DFT results

HSE06 run on m-hafnium oxide, Lu_Hf–Li_i pair, charge +1, spin 1/2, about C1 symmetry, nucleus: O with 2 Hf at 2.14 to 2.16 Å and 1 Lu at 2.31 Å, with the most spin finished: isotropic ¹⁷O HFCC = -44.3 MHz, uniaxial hyperfine constant b of the oxygen-17 nucleus (A∥ = a + 2b) = -118 MHz, ¹⁷O quadrupolar coupling constant CQ = -14.1 MHz, asymmetry parameter of the electric-field-gradient (EFG) tensor = 0.28, integrated spin magnetization in the atom's Voronoi volume = 0.786 electrons, PAW-sphere s spin population of the atom = 0.011 electrons
PBEsol on HSE06 geometries run on theta-alumina (C2/m), N_O–H_i pair, charge -1, spin 1/2, on the O site with 3 Al at a mean 1.83 Å, about Cs symmetry, nucleus: O with 3 Al at 1.78 Å, 2.93 Å from the atom with the most spin (remark: this charge is never the stable one) finished: isotropic ¹⁷O HFCC = -112 MHz, uniaxial hyperfine constant b of the oxygen-17 nucleus (A∥ = a + 2b) = -7.05 MHz, ¹⁷O quadrupolar coupling constant CQ = 3.00 MHz, integrated spin magnetization in the atom's Voronoi volume = 0.059 electrons